Simulation summary

In2Ga5Sb4As3 [Cm, no. 8] | PET-OMAD-S (machine-learned potential) (remark: without LO-TO splitting) | highest optical phonon frequency at Γ 238 cm^-1